1. 4H-carborundum, N–Si complex (Nᵢ–Si_C), minimum-energy configuration at every charge state: r²SCAN (remark: the pair may not be bound; not checked against measurements) relaxation volume (charge -1, Fermi level at the valence band top) 26.3 Å³, relaxation volume (charge -1, Fermi level at the conduction band bottom) 25.9 Å³, slope of the formation energy with tensile biaxial strain in the (001) plane (charge -1, Fermi level at the valence band top) -707 meV/%, slope of the formation energy with tensile strain under uniaxial stress along [100] (charge -1, Fermi level at the valence band top, minimum over orientations) -365 meV/%, slope of the formation energy with tensile strain under uniaxial stress along [100] (charge -1, Fermi level at the valence band top, maximum over orientations) -211 meV/%
2. beta-gallium sesquioxide in C2/m, monoclinic, Ca–Be complex (CaGa–BeGa), charge -1, spin 1/2, on the Ga site with 4 O at a mean 1.84 Å and the Ga site with 6 O at a mean 2.00 Å, about C1 symmetry, nucleus: Ca with 6 O at 2.15 to 2.35 Å, part of the defect, 2.33 Å from the atom with the most spin: PBEsol on HSE06 geometries (remark: the isotropic part lacks core polarization) isotropic ⁴³Ca hyperfine coupling a 1.83 MHz, axial ⁴³Ca hyperfine coupling b (A∥ = a + 2b) -0.38 MHz
3. trinickel aluminide (Ni₃Al) in Pm-3m, cubic, P bound to the Ni vacancy, vacancy creation plus P insertion beside 8 Ni and 4 Al, PH₃ dissociating to supply P and give off H₂, removed Ni at the pure element's chemical potential: RPBE on rescaled r2SCAN geometries (remark: not checked against measurements; run without spin, though r2SCAN would give the crystal moments) solution energy (without zero-point energy) -0.76 eV, solution energy (with zero-point energy from r2SCAN) -0.94 eV
4. SnH₃(CH₃) + BH₃ → SnH₄ + BH₂CH₃ TS (ligand exchange, gas phase), via the spin-singlet route: ωB97X-D3(BJ) B-C distance (forming bond) 2.02 Å, B-C Mayer bond order (forming bond) 0.45
5. amorphous Ga-Zn mixed oxide with a molar Ga-to-Zn ratio of 5:1, O atom (bonded to 2 Ga and 1 Zn; 2.58 Å from the defect) at an O vacancy holding two H (charge +2; as one H on metal and a hydroxyl; the missing O was bonded to 2 Ga and 1 Zn; nearest metals Ga at 1.8 Å, Ga at 2.1 Å, Zn at 2.5 Å, Ga at 2.9 Å and Ga at 3.1 Å): HSE06 on r2SCAN geometries (remark: such values missed their lab check; a learned potential made the glass) quadrupole coupling C_Q of ¹⁷O 3.29 MHz
6. the reaction Rh(MeCp)(chd)* + H* → Rh(chd)* + MeCpH* on Rh(211), MeCpH: 1-methylcyclopentadiene, chd: 1,3-cyclohexadiene: r2SCAN+rVV10//rev-vdW-DF2 (remark: this method puts whole depositions too far uphill; an adsorbate's ring lies on the surface, and has nearly left its metal; the slab's lower magnetic state isn't used) reaction energy (each species adsorbed separately) -1.74 eV
7. amorphous Ga-Zn mixed oxide with a molar Ga-to-Zn ratio of 1:2, O atom (bonded to 1 Ga and 2 Zn; 3.60 Å from the defect) at an O vacancy holding two H (charge +2; as one H on metal and a hydroxyl; the missing O was bonded to 2 Ga and 1 Zn; nearest metals Ga at 1.9 Å, Ga at 1.9 Å, Ga at 2.9 Å, Zn at 3.0 Å and Zn at 3.3 Å): HSE06 on r2SCAN geometries (remark: such values missed their lab check; a learned potential made the glass) quadrupole coupling C_Q of ¹⁷O 4.60 MHz
8. fluorinated monoclinic HfO2(-111), with 18.3 F per nm², band of the Hf-F stretch of F bonded to three Hf (mixed with the skeletal bend at Hf bonded to four F and three O; skeletal bend at Hf bonded to five F and three O; 3 modes per cell), supercell cross-section 1.3 nm²: r2SCAN+rVV10 (remark: such values missed their lab check in r2SCAN+rVV10; less sure, as it couples to atoms that were held) harmonic wavenumber of the band's lowest mode 357 cm-1, harmonic wavenumber of the band's highest mode 361 cm-1
9. bare monoclinic ZrO2(-111), surface Zr atom (bonded to 6 O and H; 1.4 Å below the adsorbate-free surface's top heavy atom) beside intact adsorbed SiH2(NHtBu)2, coverage 0.75 per nm²: r2SCAN ΔSCF on r2SCAN+rVV10 geometries (remark: its lab check passed, but had no case like this; its calibration, in a metal, may not carry over; less sure for a transition metal in a compound) core-level Zr 3d5/2 binding energy (from the vacuum level of the adsorbate-free surface, calibrated to one measured line) 186.73 eV
10. clean rutile TiO₂(110), ordered monolayer of the phosphonic acid C11H23O3P (R-PO(OH)2 → RPO3H* + H*, R = undec-10-enyl, H* on a surface anion): r2SCAN+rVV10 on rev-vdW-DF2 geometries (remark: not checked against measurements; sensitive to the slab's thickness; a small difference, which magnifies errors; at one density or more, protons moved, so the layer isn't quite the equation's product) reaction energy per added molecule (on going from 2.61 to 3.49 per nm², negative if favourable) -2.6 eV
11. sodium- and aluminum-codoped wurtzite ZnO, with 25% and 25% of cation sites occupied, respectively, zero stress, single Zn₂₄Na₁₂Al₁₂O₄₈ SQS, homogeneous polarization switching via the nonpolar h-BN-like phase: r2SCAN+rVV10 (remark: this method missed its lab check; real films switch at far lower fields) intrinsic coercive field from the path's steepest slope (forward) 15.1 MV/cm, intrinsic coercive field from the path's steepest slope (backward) 15.3 MV/cm
12. ordered Hf₀.₅Zr₀.₅O₂ in Pc, monoclinic, Ge-on-Hf substitution (GeHf), net magnetization 1 μB (q = +1), 0 μB (q = 0): HSE06 (remark: the host itself traps this carrier about as well) transition level above valence band (+1/0) 0.68 eV, transition level below conduction band (+1/0) 4.94 eV